Computed values

Task: estimate the r2SCAN result for an antimony substitutional on tellurium (Sb_Te) (site 1 of 3) in MgCd5Te6 (P-4m2, No. 115) (1 in every 12 substituted).
Answer: substitution energy 1.78 eV

Task: estimate the r²SCAN+rVV10 result for a copper substitutional on platinum (Cu_Pt) (12-fold site) in Ti5Pt3 (P-4m2, No. 115) (1 in every 12 substituted).
Answer: substitution energy 2.22 eV

Q: What does LDA give for a silver substitutional on indium (Ag_In) in CuAu-ordered CuInS2 (1 in every 8 substituted) (remark: doubtful: it includes the strain energy of another functional's geometry)?
A: The substitution energy is 1.67 eV.

Q: What does AM05 give for a tungsten substitutional on tantalum (W_Ta) in Ba2CoTaO6 (Fm-3m, No. 225) (1 in every 4 substituted) (remark: doubtful: it includes the strain energy of another functional's geometry)?
A: The substitution energy is 2.30 eV.